r²SCAN+U predicts that NbMo<sub>31</sub>O<sub>48</sub> (R3) has a largest atom-resolved magnetic moment of 1.70 Bohr magnetons, a saturation magnetic polarisation J<sub>s</sub> of 0.01 T and an abs((N_↑ − N_↓)/(N_↑ + N_↓)) at E<sub>F</sub> of 100 %.
DFT-r2SCAN gives HfMoO4 (C2/m) a largest atom-resolved magnetic moment of 0.37 Bohr magnetons, a saturation magnetic polarisation J<sub>s</sub> of 0.00 T and an energy advantage of parallel spin alignment over the best alternative arrangement of -9 meV per magnetic atom.
DFT-r2SCAN predicts that Al<sub>16</sub>Sn<sub>7</sub>VO<sub>32</sub> (Cm) (remark: the magnetic order is undecided) has a largest atom-resolved magnetic moment of 2.16 Bohr magnetons, a saturation magnetic polarisation J<sub>s</sub> of 0.05 T and an energy advantage of parallel spin alignment over the best alternative arrangement of 0.0 meV per magnetic atom.
DFT-r2SCAN gives Eu4Bi2O (I4/mmm) (remark: the magnetic order is undecided) a largest atom-resolved magnetic moment of 6.84 Bohr magnetons, a saturation magnetic polarisation J<sub>s</sub> of 1.58 T, an abs((N_↑ − N_↓)/(N_↑ + N_↓)) at E<sub>F</sub> of 100 % and an energy advantage of parallel spin alignment over the best alternative arrangement of 2 meV per magnetic atom.